strontium hydride chloride (P4/nmm, No. 129) was studied in HSE, where its theoretical electronic band gap equals 5.11 eV.
SrCaMn$_2$O$_6$ (C222$_1$, No. 20) was studied in r2SCAN+U, where its theoretical electronic band gap equals 2.58 eV.
Within HSE, Rb$_2$AgTaS$_4$ (Fddd, No. 70) is found to have a theoretical electronic band gap of 3.53 eV.
Within HSE, cubic barium stannate (Pm$\bar{3}$m, No. 221) is found to have a theoretical electronic band gap of 2.51 eV. In the lab, it shows a band gap of 3.1 eV (perovskite).
cesium tin bromide (P2$_1$2$_1$2$_1$, No. 19) (treated as non-magnetic) was studied in HSEsol, where its theoretical electronic band gap equals 1.95 eV.
Ba$_3$FeS$_5$ (P$\bar{6}$, No. 174) was studied in r2SCAN+rVV10, where its theoretical electronic band gap equals 0.30 eV.
chlorotrifluorosilane (R3m, No. 160) was studied in HSE, where its theoretical electronic band gap equals 8.03 eV.
Ba$_2$Lu$_2$ZrO$_7$ (C2/m, No. 12) was studied in HSE, where its theoretical electronic band gap equals 4.25 eV.
Within r2SCAN+U, chromium(II) fluoride (C2/m, No. 12) is found to have a theoretical electronic band gap of 3.03 eV.
Ba$_2$NCl (R$\bar{3}$m, No. 166) was studied in DD-RSH-CAM with spin-orbit coupling, where its theoretical electronic band gap equals 2.57 eV.
Ta2CP (P63/mmc) was studied in r²SCAN, where its theoretical electronic band gap equals 0.00 eV.
Na$_2$CdSe$_2$ (P3m1, No. 156) was studied in DD-r2SCANH with spin-orbit coupling, where its theoretical electronic band gap equals 1.97 eV.